Computed values

1,2,4-triazole adsorbed on hydroxylated monoclinic HfO2(-111), with 2.3 terminal OH and 2.3 bridging OH per nm² (coverage 0.76 per nm², intact) was studied in r²SCAN+rVV10, where its shortest bond length between an N atom of the adsorbate and an Hf atom of the surface equals 2.34 angstrom, its min. d(H···O), H-bond with the adsorbed molecule's N-H as the donor equals 1.83 angstrom, its largest N-H bond length change upon adsorption equals 0.026 angstrom, its largest C-N bond length change upon adsorption equals -0.016 angstrom and its largest C-H bond length change upon adsorption equals 0.000 angstrom.